1. Sc4LiCu2Zn (space group R-3m, no. 166): PET-MAD-S 1.6 (machine-learned potential) wavenumber of the lowest-lying optical phonon at the Brillouin zone centre (negative if imaginary) 86.15 1/cm
2. Li2InBS4 (space group I-4, no. 82): hybrid DFT (HSE06) heat of formation -0.94 eV per atom
3. AuGeSb (space group F-43m), +3% uniaxial strain along [110]: rev-vdW-DF2 calculated bandgap energy 0.00 eV
4. W3VMn8 (space group P3m1), +1.2% biaxial strain in the (0001) plane: DFT (r2SCAN) DOS within ~0.4 eV of EF 1.300 states/eV per atom, ΔE vs. the undeformed cell 5.153 meV per atom, mean biaxial stress (tension positive) 5.928 GPa
5. Cu2HgGeSe3Te (space group Cm, no. 8), uniaxial [010] strain of +2.4%: PET-MAD-S 1.6 (machine-learned potential) ΔE vs. the undeformed cell 2.446 meV per atom, uniaxial normal stress (compression negative) 1.325 GPa
6. CaCoNiSi2 (space group P4_2/mmc, no. 131): hybrid DFT (HSE06) DOS within ~0.2 eV of EF 0.530 states/eV per atom
7. TiRu4Ge3 (space group Pmmm, no. 47): PBEsol+SOC (remark: doubtful: it includes the strain energy of another functional's geometry) heat of formation -0.45 eV per atom
8. Cs2SiH6 (space group Fm-3m, no. 225): DFT (LDA) calculated lowest direct band-gap energy E_dir 2.729 eV
9. CsPbCO3F (space group P-6m2, no. 187): DFT-PBEsol C33 88.35 GPa, C44 13.40 GPa, νH 0.352, polycrystalline longitudinal elastic wave velocity vl 3.550 km s⁻¹, aggregate shear-wave velocity VS 1.698 km s⁻¹, θD from the mean sound velocity 218.2 K
10. HgMoF6 (space group P6_3/mmc, no. 194): WC calculated lowest direct band-gap energy E_dir 0.613 eV
11. PbGe3SSe3 (space group Cm): hybrid DFT (HSE06) calculated lowest direct band-gap energy E_dir 0.875 eV
12. Zr2Ti2CN3 (space group R3m), -1.2% uniaxial strain along [0001]: v2-sregTM DOS within ~0.2 eV of EF 0.352 states/eV per atom
13. HfTiAg (space group P4/nmm, no. 129): v2-sregTM DOS within ~0.2 eV of EF 1.018 states/eV per atom
14. ZrRuFeSn (space group P42/mmc): DFT (r2SCAN) V/N 15.9 Å³/atom
15. CaLi4As2 (space group R-3m, no. 166): DFT-PBEsol CBM effective mass 0.38 mₑ
16. Zr2MoAg (space group P4/mmm, no. 123): MACE-MPA-0 (machine-learned potential) V/N 19.5 Å³/atom
17. In3Al2P2N2As (space group Pm, no. 6), uniaxial [001] strain of +3%: hybrid DFT (HSE06) calculated bandgap energy 0.00 eV
18. LaInAl2O6 (space group R32, no. 155): DFT (LDA) V/N 10.2 Å³/atom
19. C12H8AuN5O3 (space group C2), +1.5% biaxial strain in the (001) plane, other dimensions held: r²SCANh calculated lowest direct band-gap energy E_dir 2.261 eV
20. PtIr2Si2 (space group P-3m1, no. 164): DFT-PBEsol (remark: doubtful) unit-cell edge length c 5.198 Å
21. CsMoSO6 (space group P312): DFT-PBEsol DOS within ~0.2 eV of EF 0.255 states/eV per atom, electron spin polarization in an energy window around EF 11.74 %, maximum atom-resolved spin moment 0.155 Bohr magnetons
22. Cd3Zn2STe4 (space group R3m): DFT (r2SCAN) heat of formation -0.55 eV per atom
23. TaAu (space group Cmme, no. 67): OFR2 calculated bandgap energy 0.00 eV
24. Y2Mn2Ga2Si (space group C2/m): DFT (r2SCAN) V/N 18.3 Å³/atom
25. AgAuGa2S8 (space group P-1, no. 2): MACE-MPA-0 (machine-learned potential) wavenumber of the lowest-lying optical phonon at the Brillouin zone centre (negative if imaginary) 30.42 1/cm
26. Pb3Be2S5 (space group C2/m, no. 12): hybrid DFT (HSE06) calculated lowest direct band-gap energy E_dir 1.504 eV
27. germanium tetrabromide (space group C2/c, no. 15), P = 8 GPa: r²SCAN+D3(BJ) harmonic mean of the directional hole effective masses 0.621 mₑ
28. ordered Ge0.125Si0.875 (space group R-3m, no. 166): PET-OMat-S (machine-learned potential) heat of formation 0.01 eV per atom
29. Mg2SnSiN4 (space group I-42m), at 3 GPa: hybrid DFT (HSE06) calculated bandgap energy 2.87 eV
30. B4Al2PSb5 (space group P3m1, no. 156): PET-OMAD-S (machine-learned potential) Voigt–Reuss–Hill shear modulus 48.26 GPa, isotropic Young's modulus in the Voigt–Reuss–Hill (VRH) scheme 121.1 GPa, C11 142.0 GPa, C12 52.74 GPa, C13 37.63 GPa, C33 203.5 GPa
31. MoMn3Te4 (space group P-43m, no. 215): DFT-PBEsol (remark: doubtful) net magnetic moment μ 1.20 Bohr magnetons per atom
32. V8Ge (space group I4/mmm, no. 139): SevenNet-0 (machine-learned potential) C44 20.75 GPa, νH 0.416